| Formula | Space group | System | Functional | Result |
|---|---|---|---|---|
| Ba3CaF8 | I4/mmm | - | DFT (r2SCAN) | theoretical max. energy gap near E$_{F}$ 7.116 eV; theoretical energy gap between occupied and unoccupied states 7.116 eV |
| TiSiSb | - | film, in (100) orientation,, thickness ≈ 9 Å, indices referred to the ordered cell, Zr substituted for the outermost Ti | hybrid DFT (HSE06) | electron work function 3.93 eV |
| Sr4Rh2Au2CN | I4/mmm | - | SCAN | DOS within ~0.4 eV of E$_{F}$ 0.297 states/eV per atom |
| Sn$_{2}$SSe$_{3}$ | Pmn2$_{1}$ | two-dimensional crystal, 1 monolayer | r2SCAN+D3(BJ) | enthalpy of formation -0.39 eV/atom |